Simulation summary

formula  case  theory  reacting C-H distance at the transition state [Å]  reacting H-Ru distance at the transition state [Å]  reacting C-Ru distance at the transition state [Å]
clean Ru(0001) surface  reaction HfCp(NMe2)3 → C11H22HfN3* + H* (by C-H scission; HfCp(NMe2)3 = (cyclopentadienyl)tris(dimethylamido)hafnium) at a full inhibitor layer of aniline (bound by aniline → C6H6N* + ½ H2; 1.9 per nm²), 1.57 nm² cell  r2SCAN+rVV10  1.47  1.64  2.11